DFT results

NbCrPt6 (P4/mmm)
functional: PBEsol+DMFT
largest long-lived d-shell local moment in the paramagnetic state: 3.961 Bohr magnetons
max. instantaneous d moment: 4.107 Bohr magnetons

Ni2Pt5Fe2Si (P4/mmm, No. 123)
functional: PBEsol+DMFT
largest long-lived d-shell local moment in the paramagnetic state: 2.598 Bohr magnetons
max. instantaneous d moment: 2.807 Bohr magnetons

In2MnHf2S6 (C2/m)
functional: PBEsol+DMFT
largest long-lived d-shell local moment in the paramagnetic state: 4.674 Bohr magnetons
max. instantaneous d moment: 4.710 Bohr magnetons

V4W (R-3m), at 3 GPa
functional: PBEsol+DMFT
largest long-lived d-shell local moment in the paramagnetic state: 0.291 Bohr magnetons
max. instantaneous d moment: 1.896 Bohr magnetons
mass enhancement m*/m: 1.278

GaCoSrO6 (P312, No. 149), lattice fixed to that of SrIrGaO6
functional: PBEsol+DMFT
largest long-lived d-shell local moment in the paramagnetic state: 1.741 Bohr magnetons
max. instantaneous d moment: 2.333 Bohr magnetons

RhIrMnV (Pmmm, No. 47)
functional: PBEsol+DMFT
largest long-lived d-shell local moment in the paramagnetic state: 1.926 Bohr magnetons
max. instantaneous d moment: 2.691 Bohr magnetons
mass enhancement m*/m: 3.241

PtVS3Se (Pm, No. 6)
functional: PBEsol+DMFT
largest long-lived d-shell local moment in the paramagnetic state: 1.053 Bohr magnetons
max. instantaneous d moment: 1.933 Bohr magnetons

Mn4CoIr7 (C2)
functional: PBEsol+DMFT
remark: not the ground state
largest long-lived d-shell local moment in the paramagnetic state: 1.493 Bohr magnetons
max. instantaneous d moment: 2.503 Bohr magnetons
mass enhancement m*/m: 2.231